First-principles data

crystal  case  method  remark  result
4H-silicon carbide  $\mathrm{Ba_{C}}$, 4H structure, defect on C_h with net charge +2 and 2 unpaired electrons  HSE06 hybrid DFT  from a small supercell, whose images affect the defect strongly  smallest eigenvalue of the on-site force-constant matrix of Ba 9.9 eV/Å²; intermediate principal value of the onsite force-constant tensor Φ$_{ii}$ of the barium atom 10.0 eV/Å²; on-site spring constant k$_{max}$ of barium in the direction of greatest stiffness 10.5 eV/Å²
PH$_{3}$ adsorbed on Co(0001) precovered with 1 ML H in fcc hollows  1.19 intact molecules per nm²  RPBE  -  shortest bond from adsorbate P to surface Co 2.25 Å